First-principles data

a-In–Ga–Zn–O with cation ratio In:Ga:Zn = 2:1:2, O atom (bonded to 2 In, 1 Ga and 1 Zn; 3.00 Å from the defect) at an O vacancy holding two H (charge +2; as one H on metal and a hydroxyl; the missing O was bonded to 3 In and 1 Ga; nearest metals Ga at 1.8 Å, In at 2.3 Å, In at 2.5 Å, In at 2.5 Å and Ga at 3.6 Å) by r2SCAN (remark: not checked against measurements; a learned potential made the glass; without the cell's charged background, about 0.2 eV higher per unit of positive charge; with the core hole its sign may differ) -> initial-state O 1s core-level binding energy shift relative to the O average in the defect-free film 0.47 eV, O 1s BE shift (initial state only, same atom, defective minus pristine) 0.09 eV
a-In–Ga–Zn–O with cation ratio In:Ga:Zn = 2:2:1, O atom (bonded to 2 Ga and 2 Zn; to 2 Ga and 1 Zn without the defect; 3.54 Å from the defect) at interstitial H (charge -1; as a hydroxyl; nearest metals In at 2.5 Å, Zn at 2.5 Å, In at 2.9 Å, Zn at 3.0 Å and In at 3.2 Å) by r2SCAN (remark: not checked against measurements; a learned potential made the glass; metals trap two of the electrons, and in HSE06 such forms are almost never as stable as charge +1; includes a lasting rearrangement of the glass; without the cell's charged background, about 0.2 eV higher per unit of positive charge; with the core hole its sign may differ) -> initial-state O 1s core-level binding energy shift relative to the O average in the defect-free film 0.43 eV, O 1s BE shift (initial state only, same atom, defective minus pristine) 0.26 eV
underdense amorphous InGaZnO4 of density 5.53 g/cm³, O atom (neighbours Ga at 1.83 Å (which has 4 O), Ga at 1.85 Å (4 O), Zn at 2.06 Å (4 O)), quenched, defect-free, sample ID 8 by r2SCAN (remark: not checked against measurements; a learned potential made the glass) -> initial-state O 1s core-level binding energy shift relative to the O average in the defect-free film 0.09 eV
non-crystalline In-Zn oxide of metal composition In:Zn = 1:1, O atom (bonded to 4 Zn; 2.96 Å from the defect) at an O vacancy (charge 0; the missing O was bonded to 2 In and 1 Zn; nearest metals In at 1.7 Å, Zn at 1.7 Å, In at 1.8 Å, Zn at 3.4 Å and Zn at 3.5 Å) by r2SCAN (remark: not checked against measurements; a learned potential made the glass; with the core hole its sign may differ) -> initial-state O 1s core-level binding energy shift relative to the O average in the defect-free film 0.59 eV, O 1s BE shift (initial state only, same atom, defective minus pristine) 0.21 eV
SiO2/Si(111) (model 2), model's only O atom bonded to one H and one Si in the amorphous SiO2 in a stack by PBEsol on HSE06 geometries (remark: atoms' shifts narrowly missed their lab check; one small model of the interface) -> initial-state O 1s core-level shift relative to the mean line inside amorphous SiO2 -0.31 eV
a-In–Ga–Zn–O with cation ratio In:Ga:Zn = 5:1:6, O atom (bonded to 1 In and 3 Zn; 2.86 Å from the defect) at interstitial H (charge -1; as a hydroxyl; nearest metals Zn at 2.3 Å, Zn at 2.3 Å, Zn at 2.5 Å, In at 2.6 Å and Ga at 2.7 Å) by r2SCAN (remark: not checked against measurements; a learned potential made the glass; it may ionize in a larger cell; metals trap two of the electrons, and in HSE06 such forms are almost never as stable as charge +1; includes a lasting rearrangement of the glass; without the cell's charged background, about 0.2 eV higher per unit of positive charge; with the core hole its sign may differ) -> initial-state O 1s core-level binding energy shift relative to the O average in the defect-free film 0.01 eV, O 1s BE shift (initial state only, same atom, defective minus pristine) 0.36 eV
a-In–Ga–Zn–O with cation ratio In:Ga:Zn = 1:3:6, O atom (bonded to 1 Ga and 3 Zn; 2.73 Å from the defect) at an O vacancy (charge +2; the missing O was bonded to 1 Ga and 3 Zn; nearest metals Zn at 1.9 Å, Zn at 2.4 Å, Ga at 2.8 Å, Zn at 3.0 Å and Zn at 3.1 Å) by r2SCAN (remark: not checked against measurements; a learned potential made the glass; without the cell's charged background, about 0.2 eV higher per unit of positive charge; with the core hole its sign may differ) -> initial-state O 1s core-level binding energy shift relative to the O average in the defect-free film 0.01 eV, O 1s BE shift (initial state only, same atom, defective minus pristine) 0.02 eV
a-In–Ga–Zn–O with cation ratio In:Ga:Zn = 1:1:4, O atom (bonded to 1 Ga and 2 Zn; 2.69 Å from the defect) at an O vacancy holding two H (charge 0; as two H on metals; the missing O was bonded to 1 In and 3 Zn; nearest metals Zn at 1.9 Å, Zn at 2.1 Å, Zn at 2.3 Å, In at 2.6 Å and Zn at 3.1 Å) by r2SCAN (remark: not checked against measurements; a learned potential made the glass; with the core hole its sign may differ) -> initial-state O 1s core-level binding energy shift relative to the O average in the defect-free film -0.26 eV, O 1s BE shift (initial state only, same atom, defective minus pristine) -0.06 eV
amorphous In-Ga oxide (In:Ga = 3:1), O atom (bonded to 1 In and 2 Ga; 3.01 Å from the defect) at an O vacancy holding one H (charge +1; as H on metal; the missing O was bonded to 2 In and 1 Ga; nearest metals Ga at 1.8 Å, In at 2.6 Å, In at 2.6 Å, Ga at 2.9 Å and In at 3.6 Å) by r2SCAN (remark: not checked against measurements; a learned potential made the glass; without the cell's charged background, about 0.2 eV higher per unit of positive charge; with the core hole its sign may differ) -> initial-state O 1s core-level binding energy shift relative to the O average in the defect-free film 0.17 eV, O 1s BE shift (initial state only, same atom, defective minus pristine) -0.04 eV
non-crystalline In-Zn oxide of metal composition In:Zn = 1:3, O atom (bonded to 1 In and 3 Zn; 2.56 Å from the defect) at an O vacancy holding two H (charge 0; as two H on metals; the missing O was bonded to 2 In and 2 Zn; nearest metals Zn at 1.9 Å, Zn at 2.3 Å, In at 2.4 Å, In at 2.6 Å and Zn at 2.7 Å) by r2SCAN (remark: not checked against measurements; a learned potential made the glass; includes a lasting rearrangement of the glass; with the core hole its sign may differ) -> initial-state O 1s core-level binding energy shift relative to the O average in the defect-free film -0.12 eV, O 1s BE shift (initial state only, same atom, defective minus pristine) 0.02 eV
non-crystalline In-Ga oxide of metal composition In:Ga = 1:1, O atom (bonded to 1 In and 2 Ga; 3.79 Å from the defect) at an O vacancy holding one H (charge -1; as H on metal; the missing O was bonded to 1 In and 2 Ga; nearest metals Ga at 1.9 Å, Ga at 2.0 Å, In at 2.2 Å, In at 3.1 Å and Ga at 3.2 Å) by r2SCAN (remark: not checked against measurements; a learned potential made the glass; it may ionize in a larger cell; metals trap two of the electrons, and in HSE06 such forms are almost never as stable as charge +1; without the cell's charged background, about 0.2 eV higher per unit of positive charge; with the core hole its sign may differ) -> initial-state O 1s core-level binding energy shift relative to the O average in the defect-free film -0.59 eV, O 1s BE shift (initial state only, same atom, defective minus pristine) 0.02 eV
amorphous In-Ga-Zn oxide (In:Ga:Zn = 2:3:1), O atom (bonded to 1 In, 1 Ga and 1 Zn; 2.98 Å from the defect) at an O vacancy holding one H (charge +1; as H on metal; the missing O was bonded to 1 In and 2 Ga; nearest metals Ga at 1.8 Å, In at 2.2 Å, Ga at 2.9 Å, Ga at 3.4 Å and Ga at 3.6 Å) by r2SCAN (remark: not checked against measurements; a learned potential made the glass; includes a lasting rearrangement of the glass; without the cell's charged background, about 0.2 eV higher per unit of positive charge; with the core hole its sign may differ) -> initial-state O 1s core-level binding energy shift relative to the O average in the defect-free film -0.32 eV, O 1s BE shift (initial state only, same atom, defective minus pristine) -0.08 eV
a-In–Ga–Zn–O with cation ratio In:Ga:Zn = 4:2:3, O atom (bonded to 2 In and 2 Zn; 3.86 Å from the defect) at interstitial H (charge -1; as H on metal; nearest metals In at 1.8 Å, Zn at 1.8 Å, Ga at 2.8 Å, In at 2.9 Å and Zn at 3.0 Å) by r2SCAN (remark: not checked against measurements; a learned potential made the glass; usually not the lowest form at this charge; without the cell's charged background, about 0.2 eV higher per unit of positive charge; with the core hole its sign may differ) -> initial-state O 1s core-level binding energy shift relative to the O average in the defect-free film 0.42 eV, O 1s BE shift (initial state only, same atom, defective minus pristine) -0.09 eV
a-In–Ga–Zn–O with cation ratio In:Ga:Zn = 1:2:1, O atom (bonded to 2 In and 1 Ga; 2.73 Å from the defect) at interstitial H (charge -1; as H on metal; nearest metals In at 1.8 Å, In at 2.6 Å, In at 3.2 Å, In at 3.4 Å and Ga at 3.4 Å) by r2SCAN (remark: not checked against measurements; a learned potential made the glass; usually not the lowest form at this charge; without the cell's charged background, about 0.2 eV higher per unit of positive charge; with the core hole its sign may differ) -> initial-state O 1s core-level binding energy shift relative to the O average in the defect-free film 0.14 eV, O 1s BE shift (initial state only, same atom, defective minus pristine) 0.16 eV
amorphous Ga2O3, O atom (neighbours Ga at 1.83 Å (which has 4 O), Ga at 1.88 Å (4 O), Ga at 2.01 Å (5 O)), defect-free, quenched sample 4 by r2SCAN (remark: not checked against measurements; a learned potential made the glass) -> initial-state O 1s core-level binding energy shift relative to the O average in the defect-free film 0.38 eV
a-In–Ga–Zn–O with cation ratio In:Ga:Zn = 4:1:1, O atom (bonded to 4 In; 3.37 Å from the defect) at an O vacancy (charge 0; the missing O was bonded to 3 In and 1 Zn; nearest metals Zn at 1.9 Å, In at 2.0 Å, In at 2.1 Å, In at 2.3 Å and In at 3.7 Å) by r2SCAN (remark: not checked against measurements; a learned potential made the glass; it may ionize in a larger cell; with the core hole its sign may differ) -> initial-state O 1s core-level binding energy shift relative to the O average in the defect-free film 0.39 eV, O 1s BE shift (initial state only, same atom, defective minus pristine) -0.05 eV
non-crystalline Ga-Zn oxide of metal composition Ga:Zn = 1:5, O atom (bonded to 1 Ga and 3 Zn; 3.06 Å from the defect) at an O vacancy (charge +2; the missing O was bonded to 4 Zn; nearest metals Zn at 2.1 Å, Zn at 2.3 Å, Zn at 2.3 Å, Zn at 2.4 Å and Zn at 2.9 Å) by r2SCAN (remark: not checked against measurements; a learned potential made the glass; without the cell's charged background, about 0.2 eV higher per unit of positive charge; with the core hole its sign may differ) -> initial-state O 1s core-level binding energy shift relative to the O average in the defect-free film 0.76 eV, O 1s BE shift (initial state only, same atom, defective minus pristine) 0.27 eV
a-In–Ga–Zn–O with cation ratio In:Ga:Zn = 3:1:1, O atom (bonded to 1 In and 2 Ga; 2.94 Å from the defect) at an O vacancy holding one H (charge +1; as H on metal; the missing O was bonded to 3 In; nearest metals In at 2.0 Å, In at 2.1 Å, In at 2.2 Å, In at 3.2 Å and Ga at 3.6 Å) by r2SCAN (remark: not checked against measurements; a learned potential made the glass; without the cell's charged background, about 0.2 eV higher per unit of positive charge; with the core hole its sign may differ) -> initial-state O 1s core-level binding energy shift relative to the O average in the defect-free film 0.01 eV, O 1s BE shift (initial state only, same atom, defective minus pristine) 0.19 eV
a-In–Ga–Zn–O with cation ratio In:Ga:Zn = 3:1:2, O atom (bonded to 3 In and 1 Zn; 3.48 Å from the defect) at interstitial H (charge -1; as a hydroxyl; nearest metals Ga at 2.3 Å, In at 2.7 Å, In at 2.7 Å, Zn at 3.1 Å and In at 3.2 Å) by r2SCAN (remark: not checked against measurements; a learned potential made the glass; metals trap two of the electrons, and in HSE06 such forms are almost never as stable as charge +1; includes a lasting rearrangement of the glass; without the cell's charged background, about 0.2 eV higher per unit of positive charge; with the core hole its sign may differ) -> initial-state O 1s core-level binding energy shift relative to the O average in the defect-free film 0.06 eV, O 1s BE shift (initial state only, same atom, defective minus pristine) 0.29 eV
non-crystalline In-Ga oxide of metal composition In:Ga = 1:5, O atom (bonded to 3 Ga; 3.96 Å from the defect) at interstitial H (charge -1; as a hydroxyl; nearest metals Ga at 2.5 Å, Ga at 2.5 Å, Ga at 2.7 Å, Ga at 3.0 Å and Ga at 3.1 Å) by r2SCAN (remark: not checked against measurements; a learned potential made the glass; metals trap two of the electrons, and in HSE06 such forms are almost never as stable as charge +1; includes a lasting rearrangement of the glass; without the cell's charged background, about 0.2 eV higher per unit of positive charge; with the core hole its sign may differ) -> initial-state O 1s core-level binding energy shift relative to the O average in the defect-free film 0.17 eV, O 1s BE shift (initial state only, same atom, defective minus pristine) -0.21 eV
a-In–Ga–Zn–O with cation ratio In:Ga:Zn = 2:1:1, O atom (bonded to 3 In; 3.73 Å from the defect) at interstitial H (charge -1; as a hydroxyl; nearest metals Zn at 2.1 Å, Zn at 2.3 Å, Ga at 2.3 Å, In at 2.7 Å and In at 3.0 Å) by r2SCAN (remark: not checked against measurements; a learned potential made the glass; it may ionize in a larger cell; metals trap two of the electrons, and in HSE06 such forms are almost never as stable as charge +1; without the cell's charged background, about 0.2 eV higher per unit of positive charge; with the core hole its sign may differ) -> initial-state O 1s core-level binding energy shift relative to the O average in the defect-free film -0.98 eV, O 1s BE shift (initial state only, same atom, defective minus pristine) -0.14 eV
amorphous In-Ga oxide (In:Ga = 2:1), O atom (neighbours In at 2.14 Å (which has 7 O), In at 2.15 Å (5 O), In at 2.21 Å (6 O), In at 2.41 Å (6 O); 2.91 Å from the defect) at an O vacancy holding two H (charge 0; as two H on metals; the missing O was bonded to 4 In; nearest metals In at 2.1 Å, In at 2.2 Å, In at 2.6 Å, In at 2.6 Å and In at 3.5 Å) by r2SCAN (remark: not checked against measurements; a learned potential made the glass; with the core hole its sign may differ) -> initial-state O 1s core-level binding energy shift relative to the O average in the defect-free film -0.07 eV, O 1s BE shift (initial state only, same atom, defective minus pristine) 0.74 eV
non-crystalline Ga-Zn oxide of metal composition Ga:Zn = 1:1, O atom (bonded to 1 Ga and 2 Zn; 3.96 Å from the defect) at interstitial H (charge +1; as a hydroxyl; nearest metals Ga at 2.2 Å, Zn at 2.4 Å, Zn at 2.5 Å, Zn at 2.6 Å and Ga at 2.7 Å) by r2SCAN (remark: not checked against measurements; a learned potential made the glass; without the cell's charged background, about 0.2 eV higher per unit of positive charge; with the core hole its sign may differ) -> initial-state O 1s core-level binding energy shift relative to the O average in the defect-free film -0.17 eV, O 1s BE shift (initial state only, same atom, defective minus pristine) 0.07 eV
amorphous In-Ga-Zn oxide (In:Ga:Zn = 1:3:2), O atom (bonded to 2 Ga and 2 Zn; 2.67 Å from the defect) at an O vacancy holding one H (charge +1; as H on metal; the missing O was bonded to 3 Ga and 1 Zn; nearest metals Ga at 1.8 Å, Ga at 2.2 Å, Ga at 2.3 Å, Zn at 2.3 Å and Ga at 2.9 Å) by r2SCAN (remark: not checked against measurements; a learned potential made the glass; without the cell's charged background, about 0.2 eV higher per unit of positive charge; with the core hole its sign may differ) -> initial-state O 1s core-level binding energy shift relative to the O average in the defect-free film 0.77 eV, O 1s BE shift (initial state only, same atom, defective minus pristine) 0.36 eV